DFT results

Crystal & Functional & Remark & Result \\
\hline
Pm-3m Ni3Ge(110) on Im-3m Cr(110) & r²SCAN+rVV10 & - & work of separation per unit area 4.41 J m⁻²; shortest distance across the interface 2.29 Å; Φ(Ni$_3$Ge) − Φ(Cr) -0.60 eV \\
ML phosphorene/Mo(100) & r²SCAN+rVV10 & the sheet didn't stay whole & energy per unit area to separate the interface into unrelaxed slabs 6.772 J m⁻²; interface distance d 1.542 Å; work function Φ of the contact 3.894 eV; E$_{vac}$(with sheet) − E$_{vac}$(without sheet) 0.657 eV \\
Cu(111) on SrHfO3(001) (orthorhombic perovskite structure) & r²SCAN+rVV10 with HSE06 band edges & - & electron barrier height 2.25 eV \\
I-42d CdGeAs2(110) on I-42d AgInS2(110) & r²SCAN+rVV10 & not checked against measurements & valence band offset (CdGeAs$_2$ relative to AgInS$_2$) 0.63 eV; conduction band offset (CdGeAs$_2$ relative to AgInS$_2$) -0.04 eV \\